DFT results

Compound & Space group & Functional & Remark & Formation enthalpy [eV atom⁻¹] \\
\hline
cobalt phosphosulphide (CoPS) & Pmn2$_1$, orthorhombic & LDA & doubtful: it includes the strain energy of another functional's geometry & -0.79 \\
La2C2P4ClF & Pm & r²SCAN & - & -0.96 \\
Sr$_6$Te$_3$S$_2$Se & C2, monoclinic & SCAN+rVV10 & - & -2.16 \\
Sc3Se2S2 & C2/m & SevenNet-l3i5 (machine-learned potential) & - & -1.85 \\